Computed values

With LAK on r2SCAN geometries, we obtain for a Zn atom (bonded to 4 O; 3.82 Å from the defect) at an O vacancy (charge +2; the missing O was bonded to 2 In and 1 Zn; nearest metals Zn at 2.8 Å, In at 2.9 Å, Zn at 3.2 Å, In at 3.3 Å and Ga at 3.6 Å) in reduced-density amorphous InGaZnO4 (ρ = 5.53 g cm⁻³) (remark: such values missed their lab check; a learned potential made the glass) a quadrupole coupling C_Q of ⁶⁷Zn of 32.2 MHz. With LDA on r2SCAN+rVV10 geometries, we obtain for a wurtzite Al0.67Sc0.33N(0001) film sandwiched between two Pt(111) electrodes under short-circuit boundary conditions (8 cation planes thick, ordered alloy with zigzag chains of the rarer cation, fcc Pt strained to fit the film, abrupt single-domain model, with Al in place of all the outermost cations at its top interface, polarized toward the top interface) (remark: not checked against measurements) a shift of the top interface's electron barrier from the stoichiometric interface's of -0.30 eV. With r2SCAN+rVV10//rev-vdW-DF2, we obtain for the formation of CH2NC* and H* from adsorbed CH3NC on (010)-oriented ScSi with Sc/Si surface termination (Miller indices for c < a < b) (remark: not checked against measurements) a reaction energy (each species adsorbed separately) of 0.38 eV. Calculations on AlFI2* on Al/Ir-terminated IrAl(110) with rev-vdW-DF2 (remark: this method missed its lab check; some starts fell apart, so it may be short-lived) yield an adsorption energy (negative if bound) of -3.17 eV and a formation energy (against Al(s), HF(g), HI(g) and H2(g)) of -6.21 eV. Calculations on gaseous Ir(iPr-amd)(CO)2 (iPr-amd: N,N'-diisopropylacetamidinato) with PBE0-D3(BJ) yield a dipole moment of 5.12 D, a HOMO energy of -5.89 eV, a theoretical HOMO-LUMO gap of 4.55 eV, a zero-point energy of 688.9 kJ/mol, a standard entropy at 298 K of 590 J/(mol K) and a harmonic wavenumber of the strongest infrared band of 2075 cm-1. With PBE0-D3(BJ)//ωB97X-D3(BJ), we obtain for the gas-phase dissociative electron attachment e⁻ + SiMe2(vinyl) → SiMe(vinyl) + CH3⁻ (remark: not checked against measurements) a thermochemical threshold energy at 0 K of 2.86 eV. Calculations on the band of the Si-H stretch of SiH bonded to three C (the higher in wavenumber of 2 such; 2 modes per cell) at the reacting site after the step Si-H* + HfCl4 → Si-HfCl3* + HCl on 4H-SiC(0001) with one Si–H bond at every outermost Si atom (1.0 nm² per periodic cell) with r2SCAN+rVV10 (remark: the product may have lower forms) yield a mean length of the stretching bonds of 1.482 Å and a Cartesian force constant between the bond's two atoms (along the bond) of 16.4 eV/Å². Calculations on NbRh (P2/m) (r2SCAN structure, axes b < a < c) with HSE06 + Boltzmann transport with a constant mean free path (remark: the same calculation in r2SCAN missed its lab check; the lattice has imaginary phonons at 295 K in one or more functionals) yield an ordinary weak-field Hall coefficient at 295 K (negative if electron-like) (averaged over directions) of 0.531 ×10⁻¹⁰ m³/C.